DFT results

K2HgGeSe4 [I-42m, #121] by DFT (PBEsol) (remark: doubtful) → reciprocal of the direction-averaged inverse hole effective mass 1.000 m_0
TiSOCl6 [P-1, #2], -3% biaxial strain parallel to (001) by SOGGA11 → reciprocal of the direction-averaged inverse hole effective mass 2.830 m_0
Cs2ThI6 [Fm-3m] by LDA+U (remark: doubtful) → reciprocal of the direction-averaged inverse hole effective mass 0.930 m_0
Ba2AgAuTe2F2 [P-4m2] by DFT-LDA → reciprocal of the direction-averaged inverse hole effective mass 0.384 m_0
MgC2 [P42/mnm, #136], +0.75% biaxial strain parallel to (110) by DFT (r2SCAN) → reciprocal of the direction-averaged inverse hole effective mass 1.419 m_0, strain-induced change in total energy 0.829 meV/atom, avg. in-plane stress (+ = tension) 1.459 GPa
ordered Ag2GeS2Te0.5Se0.5 [Cm, #8] by DFT (PBEsol) (remark: doubtful) → reciprocal of the direction-averaged inverse hole effective mass 0.150 m_0
Ga2S2Te [I41md, #109], -3% biaxial strain parallel to (110) by EV93 (remark: doubtful) → reciprocal of the direction-averaged inverse hole effective mass 0.654 m_0
Sr2MgTe3 [P-3m1] by MS2 → reciprocal of the direction-averaged inverse hole effective mass 0.372 m_0
Cd2ZnS2Se [P3m1, #156], P = 4.5 GPa by DFT (PBEsol) → reciprocal of the direction-averaged inverse hole effective mass 0.271 m_0
CsKS [Pnma, #62] by SCAN (remark: doubtful) → reciprocal of the direction-averaged inverse hole effective mass 1.879 m_0
BaTeWO6 [P3, #143] by MS2 (remark: doubtful) → reciprocal of the direction-averaged inverse hole effective mass 6.155 m_0
Rb3VSeTe3 [R3m, #160], cell parameters taken from Rb3NbSeTe3 by DFT (PBEsol) → reciprocal of the direction-averaged inverse hole effective mass 0.765 m_0, elastic modulus C11 13.96 GPa, elastic modulus C12 8.76 GPa, elastic modulus C13 8.13 GPa, elastic modulus C33 21.04 GPa
SiGeO4 [I-4] by DFT (PBEsol) (remark: doubtful) → reciprocal of the direction-averaged inverse hole effective mass 5.448 m_0
palmierite-type Sr3V2O8, +1.5% uniaxial strain parallel to [1-100] by DFT (r2SCAN) (remark: doubtful) → reciprocal of the direction-averaged inverse hole effective mass 2.129 m_0
AgC2N3 [Pnma, #62], (100)-plane biaxial strain: +2.4%, cell clamped out of plane by DFT (r2SCAN) (remark: doubtful) → reciprocal of the direction-averaged inverse hole effective mass 1.233 m_0
NaAlSiS4 [I-4, #82] by DFT (PBEsol) (remark: doubtful) → reciprocal of the direction-averaged inverse hole effective mass 1.660 m_0